Ba2Cu2O3 (space group C2/m), (100) surface, 19.4 Å film; hybrid DFT (HSE06); ionization potential 4.39 eV